Compound, Symmetry, Case, Functional, Remark, Result, experimental value
PbWO3, No. 221, -, HSE12, without LO-TO splitting, highest-frequency Γ mode without LO–TO splitting 588 cm⁻¹, -
Ni2Ge3O8, No. 12, -, r2SCAN+rVV10, -, maximum local spin moment 1.673 Bohr magnetons, -
BaSrTi2N4, No. 82, -, DFT (PBEsol), -, Γ-point frequency of the computational cell's topmost phonon branch 827.9 cm⁻¹; mixing energy relative to BaTiN2 and SrTiN2 in the I-42d structure 12.57 meV/atom, -
AgIn3Sb2Te2, No. 115, +3% biaxial strain in the (001) plane, HISS+SOC, -, strain energy 10.74 meV/atom; direction-averaged in-plane stress σ_ip (positive for tension) 1.671 GPa, -
Ta2Li, No. 11, at 15 GPa, CHGNet 0.3.0 (machine-learned potential), doubtful: it relaxed to a cell whose proportions differ from the given one's by over 8%, volume per atom 15.4 Å^3/atom, -
PbSnTe2, R3m, -1.2% uniaxial strain along [1-100], HISS, -, calculated band gap E_g 0.63 eV, -
Sr2Al3GaS4Se4, Pm, -, PET-OMat-S (machine-learned potential), -, E_form -1.30 eV atom⁻¹, -
YCuMo2O8, P-1, -, SOGGA, -, electron effective mass m* 1.27 m0, -
Ba2SeH2, No. 164, -, DFT (PBEsol), -, ε_s 10.6, -
Ti4Ni3, P6/mmm, -, SCAN, -, density of electronic states g(E) within roughly 0.2 eV on either side of the Fermi level 0.962 states/eV per atom, -
Zn2CdHgS3Se, No. 6, -, r2SCAN+D4, -, calculated band gap E_g 1.01 eV, -
β-Sn, I41/amd, "+1.5% uniaxial strain along [100], other dimensions held", r2SCAN meta-GGA, without LO-TO splitting, highest-frequency Γ mode without LO–TO splitting 120 cm⁻¹, "Sn (β-Sn, I41/amd): highest zone-centre phonon 126.6 cm⁻¹ (Γ5 mode, zero-pressure value of fit to pressure data, Raman spectroscopy)"